Simulation summary

Within DFT-PBEsol, HfPd4Zn5(110) surface (P4/mmm) (4.4 Å film) is found to have a near-Fermi-level density of states (DOS, window half-width ≈ 0.2 eV) of 0.584 states/eV per atom.
La3Ni3Ge2(001) surface (Cmcm) (7.9 Å film) was studied in optB88-vdW, where its near-Fermi-level density of states (DOS, window half-width ≈ 0.2 eV) equals 0.963 states/eV per atom.
TaNb3C2N2(11-20) surface (P-6m2) (4.5 Å film) was studied in DFT-PBEsol, where its near-Fermi-level density of states (DOS, window half-width ≈ 0.2 eV) equals 0.722 states/eV per atom.
Within DFT-HSE06, CoPtGe4(11-20) surface (R-3m) (8.1 Å film) is found to have a near-Fermi-level density of states (DOS, window half-width ≈ 0.2 eV) of 0.372 states/eV per atom.
Sc6Zr2O(100) surface (C2/m) (5.8 Å film) was studied in DFT-r2SCAN, where its near-Fermi-level density of states (DOS, window half-width ≈ 0.2 eV) equals 0.998 states/eV per atom.
B31 NiSi(001) surface (11.0 Å film) was studied in DFT-r2SCAN, where its near-Fermi-level density of states (DOS, window half-width ≈ 0.2 eV) equals 0.367 states/eV per atom.
Within HISS, Ir5CoAl4(110) surface (P4/mmm) (8.4 Å film) is found to have a near-Fermi-level density of states (DOS, window half-width ≈ 0.2 eV) of 0.261 states/eV per atom, a spin polarization near E_F of 12.75 % and a largest on-site spin moment of 2.572 Bohr magnetons.
Within DFT-PBEsol, CoNi2Zn(10-10) surface (R-3m) (3.6 Å film) is found to have a near-Fermi-level density of states (DOS, window half-width ≈ 0.2 eV) of 1.156 states/eV per atom, a spin polarization near E_F of -59.11 % and a largest on-site spin moment of 1.988 Bohr magnetons.
Within DFT-r2SCAN, the (101) surface of Nb4NiAs (P4/mcc) (3.9 Å film) is found to have a near-Fermi-level density of states (DOS, window half-width ≈ 0.2 eV) of 0.856 states/eV per atom.
Within DFT-HSE06, a (001) film of Y2PtSi (about 7 Å thick (on the ordered crystal's own axes)) (remark: doubtful) is found to have a near-Fermi-level density of states (DOS, window half-width ≈ 0.2 eV) of 0.236 states/eV per atom.
FeCoPBr (Pmm2) was studied in r²SCAN+rVV10, where its near-Fermi-level density of states (DOS, window half-width ≈ 0.2 eV) equals 0.639 states/eV per atom and its avg. Fermi velocity v_F equals 2.408 10⁵ m/s.
Within DFT-r2SCAN, a (110) film of RhZn (about 10 Å thick, with Ni for the outermost Rh) is found to have a near-Fermi-level density of states (DOS, window half-width ≈ 0.2 eV) of 0.485 states/eV per atom.
Within DFT-HSE06, PdFeOTe (P4/nmm) is found to have a near-Fermi-level density of states (DOS, window half-width ≈ 0.2 eV) of 0.363 states/eV per atom, a spin polarization near E_F of -15.71 % and a largest on-site spin moment of 3.713 Bohr magnetons.
Within DFT-HSE06, CaLaPdAu(110) surface (F-43m) (5.1 Å film) is found to have a near-Fermi-level density of states (DOS, window half-width ≈ 0.2 eV) of 0.652 states/eV per atom.
Within DFT-r2SCAN, Zr5Ag(101) surface (P4/mmm) (12.2 Å film) is found to have a near-Fermi-level density of states (DOS, window half-width ≈ 0.2 eV) of 1.057 states/eV per atom.
Within DFT-r2SCAN, Ta5Nb3(110) surface (P4/mmm) (9.3 Å film) (remark: doubtful) is found to have a near-Fermi-level density of states (DOS, window half-width ≈ 0.2 eV) of 1.177 states/eV per atom.
TiCoSn (P63/mmc) was studied in DFT-PBEsol, where its near-Fermi-level density of states (DOS, window half-width ≈ 0.2 eV) equals 0.817 states/eV per atom, its Voigt–Reuss–Hill shear modulus equals 56.55 GPa, its Young's modulus E in the Hill approximation equals 151.6 GPa, its elastic constant C11 equals 257.5 GPa, its elastic constant C12 equals 168.8 GPa and its elastic constant C13 equals 85.29 GPa.
Sc4ZrAg (P4/mmm) was studied in DFT-r2SCAN, where its near-Fermi-level density of states (DOS, window half-width ≈ 0.2 eV) equals 1.406 states/eV per atom.
Within HSE12s, La3FeC3(001) surface (Cmcm) (8.2 Å film) is found to have a near-Fermi-level density of states (DOS, window half-width ≈ 0.2 eV) of 0.315 states/eV per atom, a spin polarization near E_F of 13.10 % and a largest on-site spin moment of 2.361 Bohr magnetons.
HfRhGe(10-10) surface (P-62m) (5.7 Å film) was studied in DFT-r2SCAN, where its near-Fermi-level density of states (DOS, window half-width ≈ 0.2 eV) equals 0.639 states/eV per atom.
Within DFT-HSE06, the (110) surface of Sc2RuBi (P4/mmm) (6.9 Å film) (remark: doubtful) is found to have a near-Fermi-level density of states (DOS, window half-width ≈ 0.2 eV) of 0.632 states/eV per atom.
Within DFT-r2SCAN, the (001) surface of AuSnSb (P213) (6.6 Å film) (remark: doubtful: the cells may differ in a second way, such as a distortion that only some of them made, so their differences needn't come from the stated change) is found to have a near-Fermi-level density of states (DOS, window half-width ≈ 0.2 eV) of 0.253 states/eV per atom.
Ba3RuN3(0001) surface (P63/m) (5.5 Å film) was studied in DFT-PBEsol, where its near-Fermi-level density of states (DOS, window half-width ≈ 0.2 eV) equals 1.196 states/eV per atom.
BaCo2Ga5(010) surface (Immm) (10.3 Å film) was studied in N12 (remark: doubtful), where its near-Fermi-level density of states (DOS, window half-width ≈ 0.2 eV) equals 0.475 states/eV per atom.
Rh4PtGa5(110) surface (P4/mmm) (4.1 Å film) was studied in DFT (LDA) (remark: doubtful), where its near-Fermi-level density of states (DOS, window half-width ≈ 0.2 eV) equals 0.525 states/eV per atom.
A thin (100)-oriented layer of Sr2ZnPAs (about 14 Å thick (on the ordered crystal's own axes), with Bi for the outermost P) was studied in PBEsol+D3(BJ), where its near-Fermi-level density of states (DOS, window half-width ≈ 0.2 eV) equals 0.321 states/eV per atom.
Ca2Mg5Y(100) surface (I4/mmm) (10.7 Å film) was studied in DFT-PBEsol, where its near-Fermi-level density of states (DOS, window half-width ≈ 0.2 eV) equals 0.786 states/eV per atom.
Zr2Pt2Ga(010) surface (C2/c) (5.6 Å film) was studied in DFT-r2SCAN, where its near-Fermi-level density of states (DOS, window half-width ≈ 0.2 eV) equals 0.748 states/eV per atom.
Within DFT-PBEsol, Y4AsTe3(100) surface (I4/mmm) (12.0 Å film) is found to have a near-Fermi-level density of states (DOS, window half-width ≈ 0.2 eV) of 0.518 states/eV per atom.
Within DFT-r2SCAN, CaSc2Pd2(100) surface (P4/mbm) (11.7 Å film) (remark: doubtful) is found to have a near-Fermi-level density of states (DOS, window half-width ≈ 0.2 eV) of 0.824 states/eV per atom.
Within DFT-HSE06, Hf2GaN(10-10) surface (P63/mmc) (13.8 Å film) is found to have a near-Fermi-level density of states (DOS, window half-width ≈ 0.2 eV) of 0.380 states/eV per atom.
A thin (001)-oriented layer of Nb2VC2 (about 11 Å thick (on the ordered crystal's own axes), with W for the outermost V) was studied in DFT-r2SCAN, where its near-Fermi-level density of states (DOS, window half-width ≈ 0.2 eV) equals 0.600 states/eV per atom.